First-principles data

amorphous InGaZnO4, Zn atom (neighbours O at 1.96, 1.97, 1.97 and 2.38 Å; nearest metal In at 3.04 Å; 2.77 Å from the defect) at an O vacancy (charge +2; the missing O was bonded to 1 Ga and 2 Zn; nearest metals Zn at 2.2 Å, Ga at 2.5 Å, Zn at 2.8 Å, Ga at 3.1 Å and Ga at 3.5 Å) by LAK ΔSCF on r²SCAN geometries (remark: not checked against measurements; a learned potential made the glass; without the cell's charged background, about 0.2 eV higher per unit of positive charge) → Zn 2p core-level shift (CLS) from the mean Zn binding energy in the pristine film 0.59 eV